PET-OMAD-S (machine-learned potential) gives CaSr2Ba3 [Cmmm] a compression modulus of 10 GPa.

MACE-MPA-0 (machine-learned potential) predicts that Cu6Co [R-3] has an atomic volume of 11.9 A^3/atom.

DFT-r2SCAN gives the (100) CrInScF6 surface [C2] (8.7 Å thick layer) a net spin moment of 0.44 μB per atom.

DFT-r2SCAN predicts that AgPSe [Pnma] has an atomic volume of 22.7 A^3/atom.

PET-OMAD-S (machine-learned potential) predicts that a substitutional Si impurity at the Al site (SiAl) (site 2 of 3) in ordered In0.5Al1.5NP [P3m1] (1 of 12 replaced) has a substitution energy E_sub of 1.90 eV.

DFT-r2SCAN gives a neutral N-site vacancy (VN) (site 1 of 4) in ordered Sc0.125In0.875N [C2/m] (32-atom supercell) a computed maximum bandgap in the neighbourhood of the Fermi energy of 0.519 eV and a computed ε(lowest unoccupied) − ε(highest occupied) of 0.000 eV.

DFT (LDA) gives a substitutional Te impurity at the S site (TeS) in SnS2 [Fd-3m] (1 of 32 replaced) a substitution energy E_sub of 0.88 eV.

vdW-DF-cx predicts that neutral O at an interstitial site (O_i) in SnIn2CuAu2 [R3m] (24-atom supercell) has a density of states within about 0.4 eV of the Fermi energy of 0.354 states/eV per atom.

PBEsol+D3(BJ) predicts that ordered K0.5Rb0.5CaAs [P4mm] has an electron effective mass m* of 0.25 m_0.

PET-OMat-S (machine-learned potential) predicts that Zn7NbSe8 [P-4m2] (dopants far apart) has an E_int of the pair (< 0 for attraction) of 0.119 eV.

r²SCAN+SOC gives a substitutional Si impurity at the C site (SiC) (site 5 of 6) in NbTaHfC3 [P3m1] (1 of 24 replaced) (remark: doubtful: it includes the strain energy of another functional's geometry) a substitution energy E_sub of 2.69 eV.

HSE12s gives ordered Ta0.625Nb0.375N [Amm2] an atomic volume of 10.4 A^3/atom.

DFT-r2SCAN predicts that the (100) surface of Cs2TlSb [Imm2] (9.2 Å film) has a surface energy γ of 0.22 J/m².

DFT-r2SCAN gives a substitutional Cr impurity at the In site (CrIn) in wurtzite InAs [P63mc] (1 of 18 replaced) a substitution energy E_sub of 1.26 eV.

r²SCAN+SOC predicts that a substitutional Hf impurity at the Nb site (HfNb) in NiNbB [P-62m] (1 of 9 replaced) (remark: doubtful: the average over energy may be far from the value at the Fermi level itself, and can even change the other way) has a density of states within about 0.4 eV of the Fermi energy of 0.583 states/eV per atom.

BEEF-vdW predicts that Ga5AgMg4 [P4/mmm] (remark: doubtful: it includes the strain energy of another functional's geometry) has a formation enthalpy of -0.09 eV/atom.

PET-MAD-S 1.6 (machine-learned potential) gives TiY5N6 [C2/m] a lowest optical phonon frequency at Γ (imaginary shown as negative) of -95.81 cm-1.

DFT-r2SCAN gives Ta substituting for Y (next to 3 As, 2 Bi and 1 Se) in Y4BiAs2Se [P2/m] (1 in 16) a lattice parameter along the a axis of 7.221 Å, a b lattice parameter of 4.149 Å, a unit-cell parameter c of 7.311 Å, a doped-site bond distance d_avg, averaged over the 6 nearest neighbours of 2.894 Å and a relative change in volume per atom of -1.711 %.

DFT-r2SCAN predicts that a neutral Mn-site vacancy (VMn) in MnCuRbTe2 [Imm2] (30-atom cell, chemical potentials of the pure elements) has an E_f of 1.86 eV.

r²SCAN+D3(BJ)-ATM predicts that a neutral Ge-site vacancy (VGe) (site 1 of 2) in ordered Sn0.5Ge0.2Si0.3 [Imm2] (30-atom supercell) has a density of states within about 0.4 eV of the Fermi energy of 0.193 states/eV per atom.

DFT-r2SCAN predicts that a neutral Bi-site vacancy (VBi) in BiAgOSe [P4/nmm] (32-atom cell, chemical potentials of the pure elements) has an E_f of 3.05 eV.

DFT-r2SCAN gives a substitutional Ge impurity at the Sn site (GeSn) (site 2 of 2) in ordered Sn0.25Si0.75 [P3m1] (1 of 8 replaced) a substitution energy E_sub of -0.43 eV.

DFT-HSE06 gives a neutral Sc-site vacancy (VSc) (next to 2 I and 4 S) in a sheet of ordered ScSBr0.5I0.5 (36-atom supercell) a computed maximum bandgap in the neighbourhood of the Fermi energy of 1.865 eV, a computed ε(lowest unoccupied) − ε(highest occupied) of 0.000 eV, a net spin magnetization integrated over the cell of 1 μ_B and a largest local spin magnetic moment μ_spin of 0.214 μ_B.

DFT-HSE06 gives Ru substituting for In (next to 4 P) in In4NP3 [Amm2] (1 in 16) (remark: doubtful: it includes the strain energy of another functional's geometry) a substitution energy E_sub of 0.36 eV.

DFT-r2SCAN gives ordered CdSnP0.5As1.5 [C2] an atomic volume of 27.6 A^3/atom.

DFT-PBEsol gives the (001) Al12V surface [Im-3] (11.3 Å thick layer) a density of states within about 0.2 eV of the Fermi energy of 0.501 states/eV per atom.

HISS+SOC gives the (11-20) surface of CaGeSeO6 [P312] (7.3 Å film) a computed lowest direct band-gap energy E_dir of 5.035 eV.

DFT-HSE06 predicts that a neutral P-on-C antisite defect (P_C) (next to 3 Ti and 3 V) in VTi3C2P2 [P3m1] (32-atom cell, chemical potentials of the pure elements) (remark: doubtful: it includes the strain energy of another functional's geometry) has an E_f of 0.08 eV.

DFT-PBEsol gives a slab model of the (110) surface of InPd2Hf (thickness ~10 Å, Al replacing the outermost In atoms) an average nearest-neighbor distance of 2.684 Å, a vertical distance between the top and bottom atoms of 7.167 Å and a nearest-neighbour distance from a substitution site to the rest of the slab of 2.695 Å.

DFT-r2SCAN predicts that a neutral Ga-site vacancy (VGa) (site 2 of 5) in Ga7MgSr2 [P-4m2] (30-atom supercell) has a density of states within about 0.4 eV of the Fermi energy of 0.273 states/eV per atom.

r²SCAN+rVV10+SOC gives a substitutional Ti impurity at the Zr site (TiZr) in AgZrHf [I4mm] (1 of 9 replaced) a density of states within about 0.4 eV of the Fermi energy of 0.529 states/eV per atom.

DFT-r2SCAN predicts that a substitutional Sb impurity at the Te site (SbTe) in CdCu2SiS2Te2 [Fmm2] (1 of 8 replaced) has a substitution energy E_sub of 1.02 eV.